Calculated properties

formula & symmetry & functional & theoretical band-gap energy [eV] \\
\hline
MgLaNi$_{2}$Ga$_{2}$ & P$\bar{3}$m1, No. 164 & HSE06 & 0.0 \\